Relaxed structures from a DFT study of these cases:
- the reaction Hf* + F* + HI(g) → HfI* + HF(g) at a top Hf atom (originally bonded to 6 F) on amorphous HfOF2
- the reaction HfI* + 3 F* → Hf vacancy + HfF3I(g) at a top Hf atom (originally bonded to 6 F) on amorphous HfOF2
- the reaction Hf* + 4 F* → Hf vacancy + HfF4(g) at a top Hf atom (originally bonded to 6 F) on amorphous HfOF2
- the reaction Hf* + 4 F* + HI(g) → Hf vacancy + HfF3I(g) + HF(g) at a top Hf atom (originally bonded to 6 F) on amorphous HfOF2
- the reaction Hf* + F* + SiI4(g) → HfI* + SiFI3(g) at a top Hf atom (originally bonded to 6 F) on amorphous HfOF2
- the reaction Hf* + 4 F* + SiI4(g) → Hf vacancy + HfF3I(g) + SiFI3(g) at a top Hf atom (originally bonded to 6 F) on amorphous HfOF2
- a top Hf atom (originally bonded to 6 F) carrying 1 I (the surface has 1 F fewer) on amorphous HfOF2

They can include metastable forms and reference structures, such as a clean host or a free molecule. Learned potentials proposed many of the starting structures, and made any amorphous part.

A slab (F51Hf26IO26), relaxed in r2SCAN+rVV10 with the first 36 atoms held:
104
Lattice="11.8 0 0 0 11.8 0 0 0 32.5" pbc="T T F"
F 8.302 3.018 6
F 3.425 2.494 6.614
F 1.346 1.052 7.099
F 0.21 4.776 7.08
F 6.943 0.965 7.198
F 10.165 1.207 7.404
F 5.303 10.45 7.397
O 11.278 10.572 7.471
O 2.032 9.123 7.688
Hf 8.49 2.426 7.787
F 11.496 7.227 7.981
Hf 2.991 1.745 8.289
F 5.58 5.36 8.307
F 3.144 11.524 8.331
F 10.253 3.521 8.374
Hf 11.736 0.439 8.486
Hf 0.27 9.194 8.462
Hf 3.799 9.376 8.499
O 4.122 7.472 8.623
O 7.626 3.801 8.783
Hf 11.379 5.32 8.775
F 4.939 1.356 8.904
F 7.758 10.149 8.856
Hf 6.371 11.631 8.862
F 3.465 3.66 9.016
F 1.748 5.72 8.99
F 9.46 5.774 9.131
O 8.056 1.02 9.328
O 1.35 1.747 9.431
Hf 3.831 5.732 9.371
F 10.28 8.85 9.618
Hf 7.201 5.455 9.745
O 7.505 7.398 9.68
O 0.691 10.729 9.743
O 5.174 10.18 9.813
O 10.751 1.074 10.111
F 0.123 4.134 10.294
F 2.728 9.267 10.293
Hf 8.414 8.897 10.489
F 11.497 6.663 10.568
O 5.387 5.482 10.722
F 6.27 0.174 10.894
F 9.159 10.899 10.967
Hf 8.94 1.132 11.111
F 3.423 11.642 11.099
Hf 0.351 2.273 11.219
F 3.123 6.316 11.182
F 9.816 2.92 11.337
F 7.244 2.498 11.485
F 8.003 5.124 11.568
Hf 1.566 10.551 11.618
O 2.176 2.96 11.739
F 4.767 8.186 11.673
O 7.019 9.566 11.779
Hf 5.06 10.363 11.86
O 0.441 9.028 12.147
F 4.75 2.518 12.156
O 9.202 8.135 12.174
O 0.821 0.517 12.266
Hf 11.141 7.359 12.464
Hf 4.883 6.267 12.556
F 7.819 0.635 12.809
F 10.227 0.777 12.84
O 3.161 10.082 12.905
F 5.33 0.258 13.143
O 11.674 2.961 13.092
F 6.138 4.39 13.148
O 10.057 5.625 13.126
O 6.723 6.863 13.13
Hf 6.419 2.068 13.308
O 0.731 6.098 13.32
Hf 3.115 3.06 13.36
O 3.571 4.985 13.439
Hf 7.483 8.717 13.588
Hf 8.073 5.363 13.817
O 5.591 9.484 13.808
F 8.064 3.149 13.864
F 8.794 10.349 13.894
O 3.98 7.294 14.121
Hf 11.769 1.101 14.17
Hf 11.37 4.58 14.285
F 2.042 1.596 14.36
F 10.951 8.149 14.422
F 4.847 2.463 14.571
Hf 3.715 9.229 14.573
F 1.731 4.07 14.661
Hf 2.309 6.241 14.715
F 8.54 7.264 14.684
O 0.547 11.101 14.825
F 7.127 0.844 15.085
O 1.854 8.307 15.073
F 9.978 0.67 15.305
F 9.601 4.592 15.268
F 7.071 5.187 15.427
F 11.533 2.662 15.496
Hf 0.237 9.391 15.626
F 7.373 9.549 15.646
F 0.376 5.79 15.764
Hf 8.454 11.25 15.784
F 10.045 9.984 16.132
F 3.783 10.273 16.171
F 3.019 5.773 16.408
F 0.563 9.418 17.48
I 8.104 11.769 18.387

A slab (F51Hf26IO26), relaxed in r2SCAN+rVV10 with the first 36 atoms held:
104
Lattice="11.8 0 0 0 11.8 0 0 0 32.5" pbc="T T F"
F 8.302 3.018 6
F 3.425 2.494 6.614
F 1.346 1.052 7.099
F 0.21 4.776 7.08
F 6.943 0.965 7.198
F 10.165 1.207 7.404
F 5.303 10.45 7.397
O 11.278 10.572 7.471
O 2.032 9.123 7.688
Hf 8.49 2.426 7.787
F 11.496 7.227 7.981
Hf 2.991 1.745 8.289
F 5.58 5.36 8.307
F 3.144 11.524 8.331
F 10.253 3.521 8.374
Hf 11.736 0.439 8.486
Hf 0.27 9.194 8.462
Hf 3.799 9.376 8.499
O 4.122 7.472 8.623
O 7.626 3.801 8.783
Hf 11.379 5.32 8.775
F 4.939 1.356 8.904
F 7.758 10.149 8.856
Hf 6.371 11.631 8.862
F 3.465 3.66 9.016
F 1.748 5.72 8.99
F 9.46 5.774 9.131
O 8.056 1.02 9.328
O 1.35 1.747 9.431
Hf 3.831 5.732 9.371
F 10.28 8.85 9.618
Hf 7.201 5.455 9.745
O 7.505 7.398 9.68
O 0.691 10.729 9.743
O 5.174 10.18 9.813
O 10.751 1.074 10.111
F 0.121 4.137 10.294
F 2.727 9.272 10.292
Hf 8.416 8.899 10.479
F 11.488 6.669 10.58
O 5.384 5.479 10.726
F 6.289 0.164 10.899
F 9.152 10.895 10.979
Hf 8.935 1.13 11.121
F 3.427 11.647 11.107
Hf 0.352 2.275 11.217
F 3.109 6.32 11.176
F 9.814 2.916 11.34
F 7.246 2.481 11.491
F 8.006 5.113 11.563
Hf 1.565 10.554 11.62
O 2.175 2.974 11.739
F 4.761 8.189 11.663
O 7.014 9.545 11.763
Hf 5.061 10.378 11.86
O 0.433 9.036 12.144
F 4.75 2.508 12.163
O 9.193 8.152 12.183
O 0.834 0.525 12.261
Hf 4.851 6.286 12.547
Hf 11.14 7.369 12.479
F 7.833 0.636 12.842
F 10.243 0.755 12.824
O 3.161 10.07 12.904
F 5.342 0.267 13.149
O 11.674 2.969 13.087
O 10.071 5.615 13.114
O 6.703 6.811 13.124
F 6.168 4.315 13.164
Hf 6.427 2.079 13.33
O 0.736 6.123 13.33
Hf 3.122 3.066 13.356
O 3.581 4.994 13.444
Hf 7.451 8.655 13.55
Hf 8.089 5.321 13.808
O 5.592 9.511 13.775
F 8.119 3.128 13.856
O 3.975 7.318 14.118
F 8.573 10.3 14.136
Hf 11.774 1.117 14.167
Hf 11.385 4.587 14.285
F 2.047 1.609 14.355
F 10.943 8.204 14.437
F 4.839 2.456 14.581
F 8.575 7.225 14.623
Hf 3.725 9.267 14.587
F 1.74 4.088 14.657
Hf 2.313 6.265 14.725
O 0.539 11.121 14.816
F 7.128 0.917 15.149
O 1.857 8.324 15.071
F 9.972 0.745 15.274
F 9.616 4.593 15.266
F 7.09 5.175 15.425
F 11.562 2.685 15.496
Hf 0.254 9.42 15.644
F 0.381 5.803 15.768
Hf 8.466 11.388 15.952
F 3.5 10.447 16.079
F 10.084 10.13 16.219
F 3.026 5.81 16.422
I 6.844 9.157 16.693
F 0.596 9.407 17.494
F 8.474 0.285 17.685

A slab (F51Hf26IO26), relaxed in r2SCAN+rVV10 with the first 36 atoms held:
104
Lattice="11.8 0 0 0 11.8 0 0 0 32.5" pbc="T T F"
F 8.302 3.018 6
F 3.425 2.494 6.614
F 1.346 1.052 7.099
F 0.21 4.776 7.08
F 6.943 0.965 7.198
F 10.165 1.207 7.404
F 5.303 10.45 7.397
O 11.278 10.572 7.471
O 2.032 9.123 7.688
Hf 8.49 2.426 7.787
F 11.496 7.227 7.981
Hf 2.991 1.745 8.289
F 5.58 5.36 8.307
F 3.144 11.524 8.331
F 10.253 3.521 8.374
Hf 11.736 0.439 8.486
Hf 0.27 9.194 8.462
Hf 3.799 9.376 8.499
O 4.122 7.472 8.623
O 7.626 3.801 8.783
Hf 11.379 5.32 8.775
F 4.939 1.356 8.904
F 7.758 10.149 8.856
Hf 6.371 11.631 8.862
F 3.465 3.66 9.016
F 1.748 5.72 8.99
F 9.46 5.774 9.131
O 8.056 1.02 9.328
O 1.35 1.747 9.431
Hf 3.831 5.732 9.371
F 10.28 8.85 9.618
Hf 7.201 5.455 9.745
O 7.505 7.398 9.68
O 0.691 10.729 9.743
O 5.174 10.18 9.813
O 10.751 1.074 10.111
F 0.075 4.141 10.308
F 2.737 9.269 10.29
Hf 8.423 8.89 10.487
F 11.513 6.669 10.554
O 5.392 5.484 10.718
F 6.334 0.153 10.905
F 9.159 10.904 11.005
Hf 8.917 1.121 11.134
F 3.435 11.649 11.101
Hf 0.329 2.272 11.206
F 3.141 6.366 11.169
F 7.217 2.504 11.395
F 9.814 2.892 11.377
O 2.152 2.996 11.626
F 8.012 5.129 11.565
Hf 1.587 10.55 11.617
F 4.797 8.208 11.695
O 7.047 9.572 11.787
Hf 5.09 10.39 11.868
F 4.689 2.595 12.051
O 0.48 9.011 12.116
O 0.803 0.509 12.246
O 9.229 8.136 12.171
Hf 4.897 6.284 12.548
Hf 11.182 7.351 12.463
F 7.781 0.75 12.914
F 10.192 0.768 12.911
O 3.204 10.072 12.903
F 5.304 0.349 13.096
O 11.723 2.94 13.102
F 6.099 4.418 13.116
O 10.095 5.612 13.105
O 6.751 6.876 13.123
Hf 6.344 2.204 13.218
Hf 3.023 3.094 13.283
O 0.764 6.074 13.31
O 3.534 5.009 13.377
Hf 7.529 8.715 13.587
F 8.086 3.236 13.698
Hf 8.116 5.382 13.787
O 5.653 9.537 13.825
F 8.865 10.289 14.026
Hf 11.78 1.049 14.169
O 4.065 7.272 14.158
F 2.037 1.584 14.318
Hf 11.389 4.567 14.28
F 11.059 8.139 14.4
F 4.705 2.583 14.45
Hf 3.791 9.218 14.565
F 1.738 4.055 14.682
Hf 2.351 6.22 14.707
F 8.609 7.254 14.662
O 0.637 11.04 14.745
O 1.942 8.258 15.04
F 9.617 4.587 15.252
F 7.089 5.162 15.383
F 10.146 0.393 15.474
F 11.49 2.606 15.482
Hf 0.39 9.364 15.627
F 7.434 9.372 15.723
F 0.399 5.787 15.753
I 6.822 1.243 16.073
Hf 8.669 10.929 16.053
F 3.763 10.253 16.169
F 10.225 9.628 16.283
F 3.05 5.726 16.398
F 0.874 9.526 17.441
F 8.612 10.934 17.925

A slab (F51Hf26IO26), relaxed in r2SCAN+rVV10 with the first 36 atoms held:
104
Lattice="11.8 0 0 0 11.8 0 0 0 32.5" pbc="T T F"
F 8.302 3.018 6
F 3.425 2.494 6.614
F 1.346 1.052 7.099
F 0.21 4.776 7.08
F 6.943 0.965 7.198
F 10.165 1.207 7.404
F 5.303 10.45 7.397
O 11.278 10.572 7.471
O 2.032 9.123 7.688
Hf 8.49 2.426 7.787
F 11.496 7.227 7.981
Hf 2.991 1.745 8.289
F 5.58 5.36 8.307
F 3.144 11.524 8.331
F 10.253 3.521 8.374
Hf 11.736 0.439 8.486
Hf 0.27 9.194 8.462
Hf 3.799 9.376 8.499
O 4.122 7.472 8.623
O 7.626 3.801 8.783
Hf 11.379 5.32 8.775
F 4.939 1.356 8.904
F 7.758 10.149 8.856
Hf 6.371 11.631 8.862
F 3.465 3.66 9.016
F 1.748 5.72 8.99
F 9.46 5.774 9.131
O 8.056 1.02 9.328
O 1.35 1.747 9.431
Hf 3.831 5.732 9.371
F 10.28 8.85 9.618
Hf 7.201 5.455 9.745
O 7.505 7.398 9.68
O 0.691 10.729 9.743
O 5.174 10.18 9.813
O 10.751 1.074 10.111
F 0.107 4.139 10.297
F 2.74 9.279 10.299
Hf 8.425 8.897 10.477
F 11.511 6.69 10.592
O 5.392 5.481 10.719
F 6.336 0.133 10.907
F 9.137 10.908 10.966
Hf 8.9 1.14 11.112
Hf 0.32 2.264 11.216
F 3.132 6.33 11.182
F 3.447 11.623 11.164
F 9.769 2.93 11.288
F 7.187 2.483 11.417
F 8.02 5.112 11.559
Hf 1.594 10.575 11.623
O 2.135 2.969 11.713
F 4.795 8.186 11.662
O 7.047 9.542 11.773
Hf 5.105 10.338 11.885
F 4.676 2.521 12.114
O 9.245 8.163 12.185
O 0.514 9.036 12.181
O 0.801 0.511 12.264
Hf 11.201 7.378 12.499
Hf 4.886 6.275 12.554
F 10.194 0.787 12.749
F 7.795 0.72 12.9
O 3.216 10.035 12.982
F 5.363 0.285 13.138
O 11.619 2.988 13.077
F 6.116 4.36 13.115
O 10.105 5.644 13.108
O 6.755 6.834 13.108
Hf 6.36 2.187 13.265
Hf 3.039 3.029 13.351
O 3.58 4.96 13.414
O 0.771 6.109 13.351
Hf 7.567 8.649 13.566
F 8.128 3.206 13.699
Hf 8.122 5.34 13.775
O 5.676 9.473 13.812
F 8.766 10.443 13.88
O 4.053 7.322 14.117
Hf 11.604 1.126 14.17
F 1.92 1.562 14.35
Hf 11.385 4.595 14.291
F 4.744 2.492 14.527
F 11.077 8.263 14.472
F 8.633 7.195 14.643
F 1.723 4.026 14.663
Hf 2.391 6.171 14.731
Hf 3.807 9.259 14.667
O 0.056 11.089 14.746
F 6.986 1.331 15.119
O 2.009 8.139 15.136
F 9.636 0.784 15.162
F 9.606 4.608 15.251
F 7.073 5.139 15.361
F 11.451 2.667 15.507
Hf 8.003 11.402 15.528
Hf 0.542 9.428 15.577
F 7.655 9.358 15.579
F 0.446 5.741 15.789
F 2.376 10.428 15.75
F 3.145 5.638 16.39
I 5.251 10.955 16.715
F 8.732 11.271 17.233
F 11.69 9.342 17.338
